Computed values

rev-vdW-DF2 predicts that CH3C(CH)C(CH3)CHO adsorbed on Ru(10-15) has a q_ads (Bader) of -0.91 e, an adsorbate-induced work function change, one adsorbate per 1.35 nm² of -0.44 eV and a harmonic ν_max of the adsorbate of 3014 cm⁻¹.